DFT results

We ran HSE06 hybrid DFT on the N-vacancy pair (N_O–v_O) in baddeleyite-type HfO2 (at O sites with 4 Hf neighbors (average 2.20 Å) and 4 Hf neighbors (average 2.20 Å), spin moment 1 μB in the 0 charge state and 0 μB in the -1 charge state, with the 0 charge state in a metastable structure) (remark: the host also self-traps holes; such values missed their lab check) and found that its luminescence band width at 0 K for capture of a hole by the defect with charge -1 is 0.48 eV.
When a Pd-for-Ga substitution in 3C-GaP (total magnetic moment 2 μB for q = -1 and 1 μB for q = -2) is calculated with r2SCAN meta-GGA (remark: the spin is unsure; such values missed their lab check), the luminescence band width at 0 K for capture of an electron by the defect with charge -1 is 0.13 eV and the luminescence band width at 0 K for capture of a hole by the defect with charge -2 is 0.14 eV.
We ran DD-r2SCAN on a Sb-for-Al substitution in rhombohedral LaAlO3 in R-3c, no. 167 (total magnetic moment 1 μB for q = +1 and 0 μB for q = 0) (remark: one charge is never the lowest (negative U); such values missed their lab check) and found that its luminescence band width at 0 K for capture of a hole by the defect with charge 0 is 0.57 eV.
We ran HISS on the vacancy-F pair (v_Si–F_i) in 4H-SiC (k configuration on the Si sublattice, M(q = -1) = 2 μ_B, M(q = -2) = 1 μ_B) (remark: the spin is unsure; such values missed their lab check) and found that its luminescence band width at 0 K for capture of a hole by the defect with charge -2 is 0.35 eV.
When Tc on In's site in zinc-blende InP in F-43m (net spin 2 μB at charge +2 and 1 μB at charge +1) is calculated with HSE06 hybrid DFT (remark: such values missed their lab check), the luminescence band width at 0 K for capture of an electron by the defect with charge +2 is 0.12 eV.
We ran HISS on the C-N pair (C_Si–N_i) in diamond cubic Si (total magnetic moment 1 μB for q = 0 and 0 μB for q = -1) (remark: such values missed their lab check) and found that its luminescence band width at 0 K for capture of a hole by the defect with charge -1 is 0.20 eV.
When Tc on Si's site in β-Si3N4 in P63/m (net spin 2 μB at charge -5 and 1 μB at charge -6) is calculated with r2SCAN meta-GGA (remark: an unsure charge correction; such values missed their lab check), the luminescence band width at 0 K for capture of a hole by the defect with charge -6 is 0.52 eV.
When the vacancy-vacancy pair (v_O–v_Zr) in ordered Hf0.5Zr0.5O2 in Pc, no. 7 (O site, 1 Hf + 2 Zr neighbours at a mean 2.11 Å, net moment 1 μB at charge -1 and 0 μB at charge -2) is calculated with r2SCAN meta-GGA (remark: one charge is never the lowest (negative U); such values missed their lab check), the luminescence band width at 0 K for capture of an electron by the defect with charge -1 is 0.58 eV.
When Ru on Sn's site in rutile SnO2 in P42/mnm (net spin 3 μB at charge +1 and 2 μB at charge 0) is calculated with HISS (remark: such values missed their lab check), the luminescence band width at 0 K for capture of an electron by the defect with charge +1 is 0.50 eV and the luminescence band width at 0 K for capture of a hole by the defect with charge 0 is 0.48 eV.
When a missing W atom in 2H-WSe2 in P6_3/mmc, no. 194 (total magnetic moment 2 μB for q = 0 and 3 μB for q = -1, metastable configuration at q = 0) is calculated with HSE06 hybrid DFT (remark: the spin is unsure; such values missed their lab check), the luminescence band width at 0 K for capture of a hole by the defect with charge -1 is 0.05 eV.
When an Al interstitial in wurtzite AlN in P6_3mc, no. 186 (total magnetic moment 1 μB for q = +2 and 0 μB for q = +1) is calculated with DD-r2SCAN (remark: one charge is never the lowest (negative U); such values missed their lab check), the luminescence band width at 0 K for capture of an electron by the defect with charge +2 is 0.46 eV and the luminescence band width at 0 K for capture of a hole by the defect with charge +1 is 0.51 eV.
We ran r2SCAN meta-GGA on a vanadium-for-Si substitution in sinoite (Si2N2O) (total magnetic moment 0 μB for q = +1 and 1 μB for q = 0) (remark: such values missed their lab check) and found that its luminescence band width at 0 K for capture of an electron by the defect with charge +1 is 0.59 eV.
When the N-H pair (N_O–H_i) in monoclinic Ga2O3 (at the O site with 3 Ga neighbors (average distance 1.87 Å), spin moment 1 μB in the +1 charge state and 0 μB in the 0 charge state, with the 0 charge state in a metastable structure) is calculated with DD-r2SCAN (remark: one charge is never the lowest (negative U); such values missed their lab check), the luminescence band width at 0 K for capture of an electron by the defect with charge +1 is 0.58 eV.
When a N-for-O substitution in m-ZrO2 (at the O site with 3 Zr neighbors (average distance 2.09 Å), spin moment 1 μB in the 0 charge state and 0 μB in the -1 charge state, with the -1 charge state in a metastable structure) is calculated with HSE06 hybrid DFT (remark: one charge is never the lowest (negative U); the host also self-traps holes; such values missed their lab check), the luminescence band width at 0 K for capture of a hole by the defect with charge -1 is 0.56 eV.
We ran HISS on the S-vacancy pair (S_N–v_N) in wurtzite GaN (total magnetic moment 1 μB for q = +1 and 0 μB for q = 0) (remark: such values missed their lab check) and found that its luminescence band width at 0 K for capture of a hole by the defect with charge 0 is 0.41 eV.
When Mn on In's site in bixbyite In2O3 in Ia-3 (on the In site with 6 O neighbours at a mean 2.18 Å, net spin 3 μB at charge +1 and 4 μB at charge 0, in a metastable form at charge 0) is calculated with DD-r2SCAN (remark: the host also self-traps holes; such values missed their lab check), the luminescence band width at 0 K for capture of a hole by the defect with charge 0 is 0.49 eV.